{"compound": "Al4Se3S2", "space_group": "C2/m", "method": "r2SCAN", "enthalpy of formation [eV per atom]": -0.81}
{"compound": "Sr2ZnSeO6", "space_group": "Fm-3m", "method": "MACE-MPA-0 (machine-learned potential)", "enthalpy of formation [eV per atom]": -1.93}
{"compound": "Co11Cu3", "space_group": "P-6m2", "method": "PBEsol", "enthalpy of formation [eV per atom]": 0.06}
{"compound": "LuPdAu3", "space_group": "Cm", "method": "PET-OMat-S (machine-learned potential)", "enthalpy of formation [eV per atom]": -0.67}